formula & system & method & remark & result \\
\hline
dissociative ionization of gas-phase TiF(OH) by electron impact to give Ti(OH)⁺ + F + 2e⁻ & - & PBE0-D3(BJ)//ωB97X-D3(BJ) & not checked against measurements; an electronic state is unsure & thermochemical threshold energy at 0 K 12.87 eV \\
gaseous NbCl2 & name: niobium dichloride & PBE0-D3(BJ)//ωB97X-D3(BJ) & not checked against measurements & vertical ionization energy 8.33 eV; adiabatic ionization energy 8.05 eV; vertical electron affinity 1.04 eV \\
aqueous cleavage of the Si-O bond of Si(CH(CH3)2)(OH)2-OSiH3 (a cluster model of a low-k film or a silane's monolayer) by water (helped by H3PO4) & microsolvated by 3 extra waters, 1 mol/L etchant, associative route & r2SCAN-D4/SMD//B3LYP-D4 & this method missed its lab check; in ωB97M-V/SMD it lies below a neighboring minimum, so is no barrier from that side & Gibbs energy of the second transition state relative to the separated reactants (Si-O breaks and H transfer, 25 °C) 81.8 kJ/mol \\
amorphous InGaZnO4 cooled from the melt at 3 K/ps & O atom (bonded to 3 In and 1 Zn; 2.95 Å from the defect) at interstitial H (charge -1; as a hydroxyl; nearest metals Zn at 2.5 Å, Ga at 2.7 Å, Ga at 2.8 Å, Zn at 2.8 Å and In at 2.9 Å) & HSE06 on r2SCAN geometries & such values missed their lab check; a learned potential made the glass; metals trap two of the electrons, and in HSE06 such forms are almost never as stable as charge +1; the sign means little, as η is near 1 & quadrupole coupling C_Q of ¹⁷O -1.53 MHz \\
GaAs (F-43m) with Si on 6.25% of the Ga sites (1.4×10²¹ cm⁻³) & periodic array of neutral dopants, at the undoped r2SCAN lattice, no spin-orbit coupling & LAK on r2SCAN geometries & not checked against measurements; the sampled k-points may miss some valleys & Fermi level above the conduction band edge 0.689 eV \\
AlMe3 adsorbed on bare wurtzite ZnO(10-10) & non-dissociative adsorption, θ = 0.75 nm⁻² & r2SCAN+rVV10 & not checked against measurements; counts from the monomer, though the vapour can be largely dimers; at best metastable, as a reacted form is lower in r2SCAN+rVV10 & adsorption energy (negative if bound) -2.49 eV \\
wurtzite AlN with Ge on 18.8% of the cation sites and compensating vacancies on 6.25% of the cation sites & stress-free, one quasi-random Al36Ge9N48 cell, uniform polarization reversal through the layered hexagonal structure & r2SCAN+rVV10 & this method missed its lab check; real films switch at far lower fields & intrinsic coercive field from the path's steepest slope (forward) 29.3 MV/cm; intrinsic coercive field from the path's steepest slope (backward) 28.6 MV/cm \\
Ni in place of one Cu atom 1.8 Å below the Cu(100) surface & - & rev-vdW-DF2 & this method missed its lab check on pure metals & substitution energy (Ni taken from ferromagnetic solid Ni, Cu returned to solid Cu) -0.02 eV; segregation energy (from the like site 5.4 Å deep, negative if this site is favored) 0.00 eV \\